CdC₂O₂N₂H₆I₂ [No. 2], free holes; HSE06 + spin-orbit coupling; thermopower at 900 K for a doping level of 1e+18 cm⁻³: 701 uV/K; thermopower at 900 K for a doping level of 1e+19 cm⁻³: 502 uV/K; thermopower at 900 K for a doping level of 1e+20 cm⁻³: 302 uV/K; thermopower at 900 K for a doping level of 1e+21 cm⁻³: 92 uV/K
LiSbF₄ [No. 198]; r2SCAN; Kurtz–Perry effective second-harmonic generation coefficient dKP: 0.53 pm/V; maximum SHG coefficient d for parallel pump and harmonic polarizations: 0.73 pm/V; refractive index: 1.597; Miller's delta: 0.144 pm/V
Ta₂LaSrO₃N₃ [No. 1]; r2SCAN; average ħω_LO: 68 meV
AsSO5 [P-1]; r2SCAN (remark: has imaginary modes); high-frequency relative permittivity: 3.99; refractive index: 2.00; optical birefringence: 0.341; optical reflectivity at photon energies below Eg: 0.111; electronic polarizability αe: 10.2 Å³ per formula unit; highest LO frequency of the IR-active modes: 1256 cm^-1